compound	symmetry	theory	remark	result
Pb15CrTe16	Im-3m, #229	HSE06 hybrid DFT	-	maximum local moment m_max 4.01 μB; net magnetization 0.04 T
Zr15WO32	P1, #1	r2SCAN meta-GGA	the magnetic order is undecided	maximum local moment m_max 0.90 μB; net magnetization 0.04 T; E(lowest non-FM order) − E(FM) 0.0 meV per magnetic atom
NaLa2IrO6	P21/c, #14	r2SCAN meta-GGA	the magnetic order is undecided	maximum local moment m_max 0.85 μB; net magnetization 0.17 T; E(lowest non-FM order) − E(FM) 1 meV per magnetic atom
SrMn2F6	Pnma, #62	r2SCAN+U	-	maximum local moment m_max 4.21 μB; net magnetization 0.00 T; E(lowest non-FM order) − E(FM) -14 meV per magnetic atom